Calculated properties

r2SCAN+U gives silver ferrite in #15 a d ln μ/d ln V of the magnetic moment μ of 0.06 and a bulk modulus under hydrostatic loading of 143 GPa.
r2SCAN predicts that the gadolinium cobalt boride GdCo12B6 in #166 has a d ln μ/d ln V of the magnetic moment μ of 1.05 and a bulk modulus under hydrostatic loading of 219 GPa.
r2SCAN gives the Mg-Zr-Ag compound Mg3ZrAg2 in #123 a d ln μ/d ln V of the magnetic moment μ of 1.16 and a bulk modulus under hydrostatic loading of 69.8 GPa.
r2SCAN predicts that Eu3S2F4 in #139 has a d ln μ/d ln V of the magnetic moment μ of 0.10 and a bulk modulus under hydrostatic loading of 89.8 GPa.
r2SCAN predicts that the Cr-Ni-Pd-Pt compound CrNiPdPt in #119 has a d ln μ/d ln V of the magnetic moment μ of 1.12 and a bulk modulus under hydrostatic loading of 187 GPa.
r2SCAN gives the iron nickel boride FeNiB in #46 a d ln μ/d ln V of the magnetic moment μ of 0.58 and a bulk modulus under hydrostatic loading of 253 GPa.
r2SCAN gives TiCr2Al5 in I4/mmm a d ln μ/d ln V of the magnetic moment μ of 0.97 and a bulk modulus under hydrostatic loading of 108 GPa.
r2SCAN gives the Ta-Cu-Zn compound Ta2CuZn3 in #194 a d ln μ/d ln V of the magnetic moment μ of 0.47 and a bulk modulus under hydrostatic loading of 174 GPa.